DFT results

* ferroelectric NbLiO3, Pd at the Nb position: r2SCAN Pd–O nearest-neighbour bond length for charge -4 2.11 Å, off-center distance of the Pd dopant, charge state -4 0.11 Å, Pd–O nearest-neighbour bond length for charge -5 2.16 Å, off-center distance of the Pd dopant, charge state -5 0.08 Å